* BiPtTeO6 [P-31c, no. 163]: r2SCAN ε′(633 nm) 5.2, dielectric loss factor ε″ at 633 nm wavelength 0.09
* Ca7Pt2Au2 [Imm2, no. 44]: r2SCAN ε′(633 nm) -11, dielectric loss factor ε″ at 633 nm wavelength 11
* GaAlSn [P21/m, no. 11]: r2SCAN modulus of the aluminum nuclear quadrupole coupling e²Qq/h 0.818 MHz, highest pure quadrupole resonance frequency of aluminum 0.245 MHz, EFG Vzz (Sn) 7.11 ×10²¹ V/m², asymmetry parameter of the electric field gradient at Sn 0.21
* CaNi2O4 [I41/amd]: r2SCAN+U ⟨q_Bader⟩(Ca) 1.57 e, ⟨q_Bader⟩(Ni) 1.44 e, ⟨q_Bader⟩(O) -1.11 e
* Cd2MnPuO6 [R-3]: r2SCAN+U magnetic moment per atom 0.70 μB per atom
* C13H12AgN3S2 [P-1, no. 2]: r2SCAN+rVV10 silver 4d occupation number per atom 9.9, silver 4d band centre (filled states only, valence band top at zero) -2.25 eV, carbon 2p occupation number per atom 2.8, carbon 2p band centre (filled states only, valence band top at zero) -5.44 eV, nitrogen 2p occupation number per atom 3.6, nitrogen 2p band centre (filled states only, valence band top at zero) -3.99 eV
* NbNiZn [Pmma, no. 51]: r2SCAN interband contribution to ε2 at 3 eV 20, interband contribution to ε2 at 5 eV 11
* CoGaF5 [C2/c]: r2SCAN+U modulus of the gallium nuclear quadrupole coupling e²Qq/h 22.9 MHz, highest pure quadrupole resonance frequency of gallium 11.7 MHz